| Crystal | Space group | Method | Calculated energy band gap [eV] |
|---|---|---|---|
| W3Zn2CdIn6 | Fmmm | WC | 0.00 |
| SrMgCu$_2$Ge$_2$ | P$\bar{3}$m1, no. 164 | DFT (r2SCAN) | 0.00 |